Calculated properties

Crystal & Space group & System & Functional & Result \\
\hline
cubic boron nitride & - & Ru$_\text{B}$ defect & HSE06 & distance between Ru and its nearest neighbor N in the +1 charge state 1.82 angstrom; Ru dopant offset from the lattice site at q = +1 0.02 angstrom; distance between Ru and its nearest neighbor N in the 0 charge state 1.85 angstrom; Ru dopant offset from the lattice site at q = 0 0.11 angstrom; distance between Ru and its nearest neighbor N in the -1 charge state 1.87 angstrom; Ru dopant offset from the lattice site at q = -1 0.05 angstrom \\
orthorhombic tantalum(V) nitride & Cmcm, no. 63 & Ru$_\text{Ta}$ defect, 8f position, CN = 6 (N), average neighbour distance 2.09 Å & HSE06 & distance between Ru and its nearest neighbor N in the -2 charge state 2.04 angstrom; Ru dopant offset from the lattice site at q = -2 0.12 angstrom \\
monoclinic ScAl$_{7}$N$_{8}$ & Cm, no. 8 & Ru$_\text{Al}$ defect, chemically ordered alloy, 2a site, 4 N neighbors, mean bond length 1.91 Å & HSE06 & distance between Ru and its nearest neighbor N in the 0 charge state 2.00 angstrom; Ru dopant offset from the lattice site at q = 0 0.35 angstrom; distance between Ru and its nearest neighbor N in the -1 charge state 2.10 angstrom; Ru dopant offset from the lattice site at q = -1 0.10 angstrom; distance between Ru and its nearest neighbor N in the -2 charge state 2.19 angstrom; Ru dopant offset from the lattice site at q = -2 0.27 angstrom \\
monoclinic GaAl$_{7}$N$_{8}$ & Cm, no. 8 & Ru$_\text{Al}$ defect, alloy with ordered site occupancy, 4b crystallographic site with 4 adjacent nitrogen atoms, 1.89 Å away on average & DD-RSH-CAM & distance between Ru and its nearest neighbor N in the 0 charge state 2.01 angstrom; Ru dopant offset from the lattice site at q = 0 0.17 angstrom; distance between Ru and its nearest neighbor N in the -1 charge state 2.14 angstrom; Ru dopant offset from the lattice site at q = -1 0.07 angstrom; distance between Ru and its nearest neighbor N in the -2 charge state 2.21 angstrom; Ru dopant offset from the lattice site at q = -2 0.20 angstrom \\